Simulation summary

Within vdW-DF3-opt1, the (010) surface of LaScC [Pmmn] (9.2 Å film) is found to have a work function φ of 2.9 eV. chalcostibite CuSbS2 [Pnma] was studied in TASK, where its calculated largest energy gap near the Fermi level equals 1.284 eV and its calculated energy separation between the highest filled and lowest empty states equals 1.284 eV. Experimentally, it has a band gap of 1.5 eV. Within PBEsol, LaCrF6 [Fm-3m, #225] (remark: without LO-TO splitting) is found to have a highest phonon wavenumber at q = 0 (without LO–TO splitting) of 614 cm⁻¹. Within r2SCAN, BeCdSe2 (010) [Pmc2_1, #26] (7.0-Å-thick slab) is found to have a valence band maximum below the vacuum level of 5.8 eV. BaMo3Te3 [P6_3/m, #176] was studied in optB88-vdW, where its formation energy per atom equals -0.6 eV/atom. V4AgGaC2 (11-20) [P-6m2, #187] (7.2-Å-thick slab) was studied in r2SCAN, where its surface energy γ equals 2.7 J/m^2. A 2D sheet of HfNAt [Pmmn, #59] (1L) was studied in sX-LDA, where its valence band maximum below the vacuum level equals 5.9 eV. Within r2SCAN, Rb2CdCl2Br2 (100) [I4/mmm, #139] (10.4-Å-thick slab) is found to have a valence band maximum below the vacuum level of 6.3 eV.